Simulation summary

* antifluorite Mg2Sn (Fm-3m), interstitial H, in the growth that favours it most: r²SCAN with HSE06 band edges (remark: further charges may be stable) formation energy with Fermi level in mid gap 1.79 eV
* chalcopyrite magnesium silicon arsenide, magnesium vacancy defect: r²SCAN with HSE06 band edges transition level above valence band (-1/-2) 0.81 eV, transition level below conduction band (-1/-2) 1.00 eV
* Cd$_{2}$SnGeP$_{4}$ (I$\bar{4}$), phosphorus vacancy defect, in the growth that favours it most: r²SCAN with HSE06 band edges formation energy with Fermi level at valence band top (charge +3) 1.39 eV, formation energy with Fermi level at valence band top (charge +2) 1.17 eV, formation energy with Fermi level at valence band top (charge +1) 0.95 eV, formation energy with Fermi level at valence band top (charge 0) 1.51 eV, formation energy with Fermi level at valence band top (charge -1) 2.36 eV
* Cu$_{10}$Te$_{4}$S$_{13}$ (Cm), substitutional nickel impurity at the copper site, site 2a at 0 0 0: r²SCAN with HSE06 band edges (remark: further charges may be stable) unpaired electrons (charge 0) 1, unpaired electrons (charge -1) 0.00
* intermetallic Zr$_{2}$Pd$_{2}$GaBi (I$\bar{4}$2d), (101) slab, terminated by a half-occupied layer of Pd over ZrBi, Pd and ZrGa: DFT (r2SCAN) filled surface states above valence top 0.15 eV, empty surface states below conduction bottom 0.11 eV, tensile surface stress averaged over directions 2.0 N/m
* wolframite-type scandium orthotantalate, substitutional fluorine impurity at the oxygen site, site 4g at 0.24 0.12 0.59: r²SCAN with HSE06 band edges emission width at 300 K (hole capture at charge 0) 0.70 eV
* BP0.369As0.631 (F-43m), random alloy: DFT (r2SCAN) mean nearest neighbour distances (B–P) 1.98 Å, mean nearest neighbour distances (B–As) 2.06 Å
* intermetallic ZrFe$_{4}$Al$_{8}$ (I4/mmm), (110) slab, terminated by 2 Fe over 2 Al: DFT (r2SCAN) work function 4.11 eV
* Ca4ZrN4 (P-1), (2-21) surface, ending in CaN (out of Ca4ZrN4) over Ca3ZrN3 (out of Ca4ZrN4) and Ca4ZrN4: DFT (r2SCAN) calculated gap at face 0.17 eV
* barium iron selenide (Ba$_{4}$Fe$_{3}$Se$_{10}$) (P2$_{1}$/c), (010) slab, terminated by Se over a half-occupied layer of Fe, Se, Se, Ba, Ba and FeSe$_{2}$, from the bulk band edges: r²SCAN+rVV10 ionization potential 4.83 eV
* potassium chromium sulfide (KCr$_{5}$S$_{8}$) (C2/m), (91$\bar{1}$) slab, terminated by CrS$_{3}$ (out of KCr$_{5}$S$_{8}$) over KCr$_{4}$S$_{5}$ (out of KCr$_{5}$S$_{8}$) and KCr$_{5}$S$_{8}$, from the bulk band edges: DFT (r2SCAN) electron affinity 4.22 eV
* CoSn (P6/mmm), (10-10) surface, ending in half a plane of CoSn over Sn: DFT (r2SCAN) surface energy 1.17 J/m²